According to GLLB-SC, cubic K$_3$NaNb$_4$O$_{12}$ [Im$\bar{3}$m] (-3.6% isotropic strain within the (111) plane) (remark: doubtful: the result may have an error that comes from the set-up or the analysis) has an electron band mass of 0.52 m_e.
According to LDA, trigonal HfSnS$_4$ [P$\bar{3}$m1] has an electron band mass of 0.52 m_e.
According to SCAN, tetragonal Ca$_3$AsClBr$_2$ [P4/mmm] has an electron band mass of 0.41 m_e.
At the GLLB-SC level, trigonal MgBeZn$_4$Se$_6$ [P3m1] shows an electron band mass of 0.15 m_e.
At the GGA-PBEsol level, orthorhombic SrMgLa$_2$O$_5$ [Immm] shows an electron band mass of 0.99 m_e.
According to HSE06+D3(BJ), monoclinic C$_6$H$_8$N$_2$O$_2$ [P2$_1$/c] has an electron band mass of 2.51 m_e.
At the GGA-PBEsol level, tetragonal CdInGaGeN$_4$ [I$\bar{4}$] shows an electron band mass of 0.08 m_e.
At the rVV10 level, monoclinic C$_2$As$_2$F$_{12}$N$_2$Te$_4$ [P2$_1$/c] (at 4 GPa) shows an electron band mass of 0.89 m_e.